Computed values

Within HSE06//r2SCAN+rVV10, the removal of one surface atom as GaO(g) on O-adsorbed GaAs(110) (θ = 26.6 O/nm², initially adsorbate-free surface) (1.35 nm² supercell) (remark: not checked against measurements; a rebuilt layer, which a real surface needn't reach; an upper bound) is found to have a removal energy at the easiest site found, with any ligands taken from the surface of 5.48 eV.
A Ga atom (bonded to 4 O; 3.73 Å from the defect) at an O vacancy holding one H (charge +1; as H on metal; the missing O was bonded to 1 In and 2 Ga; nearest metals Ga at 1.6 Å, In at 2.5 Å, Ga at 2.8 Å, Ga at 2.8 Å and In at 3.2 Å) in amorphous oxide with a metal composition of In:Ga:Zn = 2:3:1 was studied in r²SCAN (remark: such values missed their lab check; a learned potential made the glass; includes a lasting rearrangement of the glass), where its ⁷¹Ga QCC (C_Q) equals -7.7 MHz and its EFG tensor asymmetry equals 0.87.
Within r2SCAN+rVV10, wurtzite AlN with Ca on 8.33% of the cation sites and Zr on 8.33% of the cation sites ((0001) film at 0% biaxial strain, one quasi-random Al40Ca4Zr4N48 cell, lowest unconstrained path found for polarization reversal in 48 formula units) is found to have a V_TS per cation of 22.59 Å3, a ratio of lattice constants c/a at the transition state of 1.582 and a calculated band gap (at the transition state) of 2.4 eV.
Within HSE06-D3(BJ)//r2SCAN+rVV10, the etch step *Ga + *SbH2 + HCl(g) → *Ga-Cl + SbH3(g) (HCl turning SbH2 into SbH3; once the site has reacted with 2 HCl) on uncovered GaSb (110) crystal face (cell area 1.58 nm²) (remark: not checked against measurements; a higher saddle may lie on the way; the saddle covers only a later part of the step) is found to have an activation energy E_a with respect to the adsorbed reactant state of 0.79 eV and a saddle-point energy relative to the separated-reactant asymptote of 0.31 eV.
the gas-phase protolysis Rh(C2H4)2(acac) + HBr → Rh(C2H4)2Br + Hacac (Hacac: acetylacetone (enol), acac: acetylacetonate) was studied in ωB97M-V//ωB97X-D3(BJ), where its transmission coefficient κ (Eckart tunneling, highest TS, 100 °C) equals 1, its transmission coefficient κ (Eckart tunneling, highest TS, 200 °C) equals 1, its transmission coefficient κ (Eckart tunneling, highest TS, 300 °C) equals 1 and its transmission coefficient κ (Eckart tunneling, highest TS, 400 °C) equals 1.
Within transition-state theory on rev-vdW-DF2//r2SCAN+rVV10, the reaction AsH* → As* + H* (decomposition of an adsorbed fragment; the group's H moves to a surface Ge atom that is two bonds from its site) bridging the two atoms of one dimer (Ge and Ge) on Si(001)-2×1 slab with Ge as its top layer and no other adsorbates (cell area 2.36 nm²) (remark: r2SCAN+rVV10 missed its lab check on barriers; the path was followed in a higher electronic state) is found to have a log10 of the barrier-crossing rate constant (k in s⁻¹) at 400 °C of 6.6, a log10 of the barrier-crossing rate constant (k in s⁻¹) at 600 °C of 8.1, a log10 of the barrier-crossing rate constant (k in s⁻¹) at 800 °C of 9.1 and a log10 of the barrier-crossing rate constant (k in s⁻¹) at 1000 °C of 9.7.
An O atom (bonded to 2 Al at 1.83 to 1.85 Å and 1 Ga at 2.02 Å; 4.4 Å from the defect's centre; 1.0 Å into the amorphous Al2O3 from the interface) at an O vacancy (charge +2; 0.8 Å into the β-Ga2O3 from the interface) in a stack of amorphous Al2O3 on (-201) β-Ga2O3 was studied in r2SCAN ΔSCF on HSE06 geometries (remark: atoms' shifts narrowly missed their lab check; one small model of the interface; the glass has partly ordered; includes a wider rearrangement of the stack), where its O 1s core-level shift (CLS) referenced to the same atom in the defect-free cell equals 1.12 eV.
Within PBEsol + harmonic transition-state theory on rescaled r2SCAN geometries and vibrations, migration of the N interstitial in cobalt monosilicide (CoSi) (space group No. 198) (p(NH3) = p(H2) = 1 bar, assuming a dilute solution and no compound formation) (remark: not checked against measurements) is found to have a log10 permeability in atoms/(m·s) at 100 °C of -37.2, a log10 permeability in atoms/(m·s) at 400 °C of -10.2 and a log10 permeability in atoms/(m·s) at 800 °C of 2.5.
A Si atom (in Cl3Si; bonded to 3 Cl, and to O of the surface) of reacted SiCl4 (split into Cl3Si (on O and Ti) and Cl (on Ti)) on bare anatase-phase TiO2 (101) substrate (adsorbed at an areal density of 0.86/nm²) was studied in r2SCAN ΔSCF on r2SCAN+rVV10 geometries (remark: not checked against measurements; other products may be lower), where its Si 2p3/2 XPS peak shift in binding energy, referenced to Si with 4 bonded Cl neighbours in SiCl4 vapour equals -1.36 eV, its initial-state component of the Si 2p3/2 binding energy shift with respect to Si coordinated by 4 Cl atoms in gaseous SiCl4 equals -0.14 eV and its Si 2p3/2 final-state shift (screening part only) vs. Si bonded to 4 Cl in SiCl4(g) equals -1.22 eV.
Within r²SCAN, O interstitial in amorphous In-Ga-Zn-O (In:Ga:Zn = 4:2:3) (at a site where it rests at charge 0 as a peroxide ion, with O bonded to Ga at 1.96 Å, Zn at 2.07 Å, and O bonded to Zn at 2.19 Å, In at 2.29 Å, In at 2.37 Å, Fermi level at the conduction band minimum, against ½O2) (remark: a learned potential made the glass; not checked against measurements, and a related check on crystals missed; one site in one model) is found to have a formation energy at charge -2 of -0.13 eV.
Within HSE, an Al vacancy near the interface of Si3N4 on the polar faces of Al0.25Ga0.75N (3.9 Å into the Al0.25Ga0.75N from interface 2, the N face, (000-1), of Al0.25Ga0.75N against Si3N4, at a site bonded to 4 N) (remark: one site in one model; this method missed its lab check) is found to have a Fermi-contact term A_iso for N-14, atom of highest spin density, q = 0 of 11.7 MHz.
Within r2SCAN+rVV10 on rescaled r2SCAN geometries, the bound He–vacancy pair, with the vacancy on the Ti site, in TiAlN2 (space group No. 141) (He next to 6 N, one Al atom moved from its own site to a site of Ti, including the vacancy's formation, He taken from He gas, removed Ti referred to the pure element) (remark: not checked against measurements) is found to have a solution energy E_sol excluding zero-point energy of 3.51 eV and an impurity solution energy after r2SCAN zero-point correction of 3.62 eV.